Calculated properties

* crystalline Hf3Ti/ZrO2 stack: r2SCAN (remark: a learned potential made the glass; this method failed its lab check) effective work function 3.576 eV
* Mo3Re/SiO2 stack: r2SCAN (remark: a learned potential made the glass) effective work function 4.029 eV, work function of the parted electrode 3.974 eV
* Zn3Mo/SiO2 stack: r2SCAN (remark: a learned potential made the glass) effective work function 3.927 eV, work function of the parted electrode 4.248 eV, unrelaxed work of separation 0.217 J/m²
* BiRu on amorphous Al2O3: r2SCAN (remark: a learned potential made the glass; this method failed a lab check: effective work function on HfO₂) effective work function 4.244 eV
* crystalline Os3Ti/HfO2 stack, with 4.5 interfacial O atoms per nm²: r2SCAN (remark: a learned potential made the glass; this method failed its lab check) effective work function 4.427 eV
* crystalline TiZrN2/ZrO2 stack: r2SCAN (remark: a learned potential made the glass; this method failed its lab check) effective work function 3.536 eV
* largely disordered Zr3Pd/Al2O3 stack, with 7 interfacial O atoms per nm²: r2SCAN (remark: a learned potential made the glass; this method failed its lab check) effective work function 3.508 eV
* crystalline MgTa/HfSiO4 stack, with 2 interfacial O atoms per nm²: r2SCAN (remark: a learned potential made the glass; this method failed its lab check) effective work function 3.690 eV